formula & symmetry & system & method & electron effective mass m* [m₀] \\
\hline
Cs$_{2}$S$_{4}$U & I4/mmm, tetragonal & - & HSE06 & 1.09 \\
Pb$_{6}$STe$_{5}$ & C2/m, monoclinic & under biaxial strain of +2% in the (010) plane & vdW-DF3-opt2 & 0.13 \\
AlAsB$_{3}$P$_{3}$ & Cm, monoclinic & - & LDA & 0.36 \\
CGe & P3m1, trigonal & - & PBEsol & 0.45 \\